DFT results

compound; method; remark; adsorption energy at the base of the step, with respect to an isolated atom (negative means binding) [eV]
a single Cr adatom at a B step (with a triangular microfacet) of Ag(111); GGA-PBEsol; the same calculation in r2SCAN+rVV10 missed its lab check on metal adatoms; -2.774
single Ta adatom at an A step (with a square microfacet) of Pt(111); r²SCAN+rVV10; "this method missed its lab check on metal adatoms; the adatom is metastable, as it's lower once it enters or rearranges the surface; the slab's magnetism may be an artefact"; -9.852